Simulation summary

formula	functional	Schottky barrier Φ_n [eV]
NiAl(110) on top of LiF(001)	r2SCAN+rVV10 with HSE06 band edges	5.63